Calculated properties

crystal; system; functional; remark; log10 of the uptake-rate selectivity for bare Si over Si3N4 at 400 °C; log10 of the uptake-rate selectivity for bare Si over Si3N4 at 500 °C; log10 of the uptake-rate selectivity for bare Si over Si3N4 at 600 °C
bare Si(100), with buckled dimers (p(2×2)) versus amorphous Si3N4 with 4.3 NH2 and 4.3 NH per nm²; initial uptake of SiHCl3 with no inhibitor, precursor partial pressure 10 Pa; transition-state theory on HSE06-D3(BJ)//r²SCAN+rVV10 (no better than guessing on published processes); "r2SCAN+rVV10 missed its lab check on sticking probabilities; first steps on ideal surfaces, not a film's selectivity; one patch of a glass that a learned potential made; the slab has a lower form; this approach missed its lab check on selectivity"; -0.3; -0.2; -0.2